Simulation summary

Li2TaNbO6 in R3 by DFT-PBEsol -> mixing energy relative to LiNbO3 and LiTaO3 in the R3c structure 1.793 meV/atom